DFT results

When LaAgSTe (P21/c) is calculated with WC, the calculated Eg (direct) is 0.646 eV.

We ran PBE on TiNbSi4 (I4/mmm) and found that its D(E) averaged from about 0.2 eV below to about 0.2 eV above EF is 0.668 states/eV per atom.

We ran PET-OMat-S (machine-learned potential) on Au2Ga3AlP6 (#8) and found that its average volume per atom is 20.9 Å³ per atom.

When Cd4SeTe3 (R-3m) is calculated with LDA, the mass density is 7.537 g/cc, the ⟨dNN⟩ is 2.907 Å, the a-axis length is 4.121 Å, the cell length c is 40.97 Å and the mean bond length between the Cd site and its 6 nearest neighbours is 2.929 Å.

When BaCaF4 (#166) (+2% biaxial strain parallel to (0001)) is calculated with PBE, the (0001) out-of-plane strain is -1.710 %.

When HfNbO4 (#115) (uniaxial strain ε = -1% along [001]) is calculated with PBEsol, the average volume per atom is 10.5 Å³ per atom.

We ran PBE on Mn2HgSn (#47) (+3% biaxial strain parallel to (100)) and found that its magnetic moment is 0.00 μ_B/atom.

We ran MACE-MPA-0 (machine-learned potential) on Hf3ZrO8 (#47) and found that its average volume per atom is 11.0 Å³ per atom.